First-principles data

HSE06 run on KNaHgS2 (Cmme) finished: calculated energy band gap = 3.09 eV